First-principles data

[HSE06 at r2SCAN's lattice] diamond cubic silicon (space group Fd-3m), nitrogen-nitrogen pair (N_i–N_i), charge 0, C2h symmetry, local vibrational mode: the highest of 8, shared by the defect's N and N: harmonic vibrational frequency (64-site supercell, single k-point) = 1091 cm⁻¹
[PBEsol] (101)-oriented alpha-cristobalite SiO2 with 4.9 Q3 Si-OH surface sites per nm², band of the O-H stretch of weakly hydrogen-bonded OH bonded to Si (4 modes per cell), simulation cell of 1.6 nm² (remark: such values missed their lab check in r2SCAN+rVV10): intensity-weighted mean harmonic frequency = 3490 cm⁻¹